First-principles data

| formula | symmetry | case | theory | CBM effective mass [m_0] |
|---|---|---|---|---|
| MgPb3S4 | P4/mmm | - | SCAN | 0.17 |
| C2N2 | Pbca | P = 1 GPa | rev-vdW-DF2 | 2.04 |